DFT results

V5Pd25Te8(110) slab [I4/m]; DFT-PBEsol; work function: 4.47 eV
PtZn3 [Pm-3m], (221) surface; DFT-r2SCAN; work function: 4.48 eV
SnGe4(501) slab [I4_1/a]; r2SCAN+rVV10; work function: 4.49 eV
WPt3(101) slab [Pmmn]; DFT-r2SCAN; work function: 5.42 eV
NbMoN3(131) slab [Cmcm]; DFT-r2SCAN; work function: 4.71 eV
Zr5Pt2In4(310) slab [Pbam]; DFT-r2SCAN; work function: 4.13 eV
ScTa4Ge3(100) slab [I4/mcm]; DFT-r2SCAN; work function: 3.79 eV
MnPd4(001) slab [I4/m]; DFT-r2SCAN; work function: 4.74 eV
CaScHf2N4(110) slab [Imma]; DFT-r2SCAN; work function: 1.82 eV
Nb6Tc7Al(3-1-21) slab [R-3]; DFT-r2SCAN; work function: 4.04 eV
GdCu5In(11-20) slab [R-3m]; DFT-r2SCAN; work function: 4.09 eV
MgAgIn(210) slab [F-43m]; DFT-r2SCAN; work function: 3.95 eV
Ba3Ru2O9(001) slab [Cmcm]; DFT-r2SCAN; work function: 4.44 eV
TiNi4As2(201) slab [P4_2/mnm]; DFT-r2SCAN; work function: 4.69 eV
Ta6Ga2Ge9As(10-1) slab [C2]; DFT (LDA); work function: 4.56 eV
Ti2Ir3Ga(310) slab [C2/m]; DFT-PBEsol; work function: 4.65 eV
ZrTa2N4(001) slab [Cmcm]; DFT-r2SCAN; work function: 3.63 eV
TiBeC(11-28) slab [P6_3/mmc]; DFT-r2SCAN; work function: 3.99 eV
ZrPt5Al(113) slab [P4/mmm]; DFT-r2SCAN; work function: 4.96 eV
AlB2-type GdB2(10-11) slab; DFT-r2SCAN; work function: 2.98 eV
RhSn(10-10) slab [P6/mmm]; DFT-r2SCAN; work function: 4.25 eV
Y3Bi2O(110) slab [P4/nmm]; DFT-r2SCAN; work function: 2.98 eV
Y2RuAl(310) slab [Fm-3m]; DFT-r2SCAN; work function: 3.51 eV
MgZrRh2(11-22) slab [P6_3/mmc]; DFT-r2SCAN; work function: 3.80 eV
Hf3V2Si3 [P63/mcm], (10-10) surface; DFT-r2SCAN; work function: 4.85 eV
TiVC [R-3m], (10-17) surface; DFT-r2SCAN; work function: 4.14 eV
LaCo2Al9(210) slab [I4_1/amd], non-spin-polarized; DFT-r2SCAN; work function: 4.14 eV
Cs2Ba(10-10) slab [P6_3/mmc]; r2SCAN+rVV10; work function: 2.12 eV
LaNiSi2 [Cmcm], (111) surface, no spin; DFT (LDA); work function: 4.00 eV
RbK2Pt8(10-10) slab [P6_3/mmc]; DFT-r2SCAN; work function: 3.19 eV
LaCuSb2(101) slab [P4/nmm]; DFT-PBEsol; work function: 4.29 eV
Ni3Al2Si3 [P4/nmm], (201) surface, no spin; DFT-r2SCAN; work function: 4.83 eV